DFT results

With r²SCAN, we obtain for Mg on Si's site next to interstitial O in 4H-SiC (P63mc) (in its lowest form at each charge) (remark: not checked against measurements) a lowest principal value of the elastic dipole tensor for q = -1, EF = E_VBM (positive = expansive) of 15.7 eV, an intermediate principal value of the elastic dipole tensor (positive = expansive) for charge state -1, Fermi level at the VBM of 17.3 eV and a largest elastic dipole eigenvalue at charge -1, Fermi energy at the valence-band maximum (positive if the lattice expands) of 38.0 eV.
Calculations on the Si_Ge-Ga_Ge associate in rutile GeO2 (P4_2/mnm) (lowest-energy configuration for each charge state) with HSEsol (remark: not checked against measurements) yield a lowest principal value of the elastic dipole tensor for q = -1, EF = E_VBM (positive = expansive) of -4.5 eV, an intermediate principal value of the elastic dipole tensor (positive = expansive) for charge state -1, Fermi level at the VBM of -4.0 eV and a largest elastic dipole eigenvalue at charge -1, Fermi energy at the valence-band maximum (positive if the lattice expands) of -0.1 eV.
With r²SCAN, we obtain for F_Te in sphalerite-type CdTe (lowest-energy configuration for each charge state) (remark: not checked against measurements) a lowest principal value of the elastic dipole tensor for q = -1, EF = E_VBM (positive = expansive) of -11.8 eV, an intermediate principal value of the elastic dipole tensor (positive = expansive) for charge state -1, Fermi level at the VBM of -10.0 eV and a largest elastic dipole eigenvalue at charge -1, Fermi energy at the valence-band maximum (positive if the lattice expands) of -6.9 eV.
Calculations on the F_i-S_O associate in quartz (SiO2) (P3_221) (lowest-energy configuration for each charge state) with r²SCAN (remark: not checked against measurements) yield a lowest principal value of the elastic dipole tensor for q = -1, EF = E_VBM (positive = expansive) of 7.0 eV, an intermediate principal value of the elastic dipole tensor (positive = expansive) for charge state -1, Fermi level at the VBM of 9.1 eV and a largest elastic dipole eigenvalue at charge -1, Fermi energy at the valence-band maximum (positive if the lattice expands) of 13.2 eV.
With GGA-PBEsol, we obtain for the V_O-S_O associate in rock salt MgO (most stable configuration on the diffusion path) (remark: not checked against measurements) a lowest principal value of the elastic dipole tensor for q = +2, EF = E_VBM (positive = expansive) of 18.6 eV, an intermediate principal value of the elastic dipole tensor (positive = expansive) for charge state +2, Fermi level at the VBM of 22.8 eV and a largest elastic dipole eigenvalue at charge +2, Fermi energy at the valence-band maximum (positive if the lattice expands) of 25.4 eV.
With HSE, we obtain for the H_i-Nb_Hf associate in baddeleyite-type HfO2 (lowest-energy configuration for each charge state) (remark: the supercell may bias an open shell's anisotropy; not checked against measurements) a lowest principal value of the elastic dipole tensor for q = +1, EF = E_VBM (positive = expansive) of -4.0 eV, an intermediate principal value of the elastic dipole tensor (positive = expansive) for charge state +1, Fermi level at the VBM of -1.4 eV and a largest elastic dipole eigenvalue at charge +1, Fermi energy at the valence-band maximum (positive if the lattice expands) of 2.5 eV.
Calculations on the Zn_Ga-Zn_Ga associate in beta-Ga2O3 (C2/m) (lowest-energy configuration for each charge state) with r²SCAN (remark: the pair may not be bound; not checked against measurements) yield a lowest principal value of the elastic dipole tensor for q = -2, EF = E_VBM (positive = expansive) of 6.3 eV, an intermediate principal value of the elastic dipole tensor (positive = expansive) for charge state -2, Fermi level at the VBM of 6.5 eV and a largest elastic dipole eigenvalue at charge -2, Fermi energy at the valence-band maximum (positive if the lattice expands) of 7.9 eV.
Calculations on the Hf_Al-Ca_La associate in rhombohedral perovskite LaAlO3 (lowest-energy configuration for each charge state) with HSEsol (remark: rough, as the host's stress is far from linear; depends on the cell's size; not checked against measurements) yield a lowest principal elastic dipole moment at charge 0 (positive sign: defect expands the lattice) of 6.7 eV, an intermediate principal elastic dipole component, charge 0 (sign convention: positive = expansive) of 11.3 eV and a maximum eigenvalue of the elastic dipole tensor Pij for q = 0 (positive = expansive) of 33.3 eV.